| Crystal | Space group | Case | Theory | Remark | Result |
|---|---|---|---|---|---|
| CsTiF<sub>4</sub> | No. 123 | - | r²SCAN+rVV10 | - | K<sub>0</sub> 54 GPa |
| NaTlS<sub>2</sub> | No. 194 | element: Na | r²SCAN, harmonic | - | RMS displacement of Na along one axis at 298 K (r2SCAN) 0.152 Å |
| SbTeCl | No. 156 | - | r²SCAN+rVV10 | - | net magnetic moment μ 0.0 μB/atom |
| Ba2AuSb | Fm-3m | - | r2SCAN | - | net magnetic moment μ 0.0 μB/atom |
| YNbC<sub>2</sub> | No. 194 | spin-restricted | r2SCAN | - | ΔE<sub>f</sub> -0.5 eV per atom |
| h-ZrRuP | P-62m | - | r2SCAN | - | mean atomic volume 15 Å3/atom |
| Rb2Pt3O8 | C2/m | - | r²SCAN+rVV10 | the magnetic order is undecided | maximum on-site magnetic moment 0.22 Bohr magnetons; spontaneous magnetization 0.00 T; magnitude of the spin polarization at the Fermi level 0.0 %; energy by which FM order is favored over the best competing order -1 meV per magnetic atom |
| TiCoBe4 | Cmmm | no spin | r2SCAN | - | ΔE<sub>f</sub> -0.2 eV per atom |
| In<sub>4</sub>Se<sub>3</sub> | No. 58 | - | r²SCAN+rVV10 | - | mean atomic volume 28 Å3/atom |
| Sc<sub>2</sub>RuAl | No. 225 | - | PBE | - | density 5.06 g/cm³; energy relative to the most stable decomposition products 61 meV atom⁻¹; cohesive energy of the solid 5.12 eV per atom; total density of states (TDOS) at E<sub>F</sub> 0.57 per eV per atom |
| Be<sub>4</sub>ZrN<sub>4</sub> | No. 10 | - | r2SCAN | - | ΔE<sub>f</sub> -1.2 eV per atom |
| KGe3NbO9 | P-6c2 | compare: mixture | LDA against the same mixture | - | LDA energy relative to the mixture of competing phases 88 meV atom⁻¹ |
| Li<sub>2</sub>BeH<sub>4</sub> | No. 227 | - | PBE | - | calculated smallest valence-to-conduction band separation at the same k-point 4.36 eV |
| YbAl<sub>2</sub>Ge<sub>2</sub> | No. 164 | - | r2SCAN | - | calculated band gap E<sub>g</sub> 0.0 eV |
| Cs<sub>4</sub>CdBi<sub>2</sub> | No. 136 | - | r²SCAN+rVV10 | - | density 5.10 g/cm³; cohesive energy of the solid 1.83 eV per atom |
| Ba3SrZn2W2O12 | R3m | - | r2SCAN | - | ΔE<sub>f</sub> -2.7 eV per atom |